First-principles data

MgAl2SiP4 [Pmn21] by r2SCAN+rVV10 => V/N 20.6 Å³/atom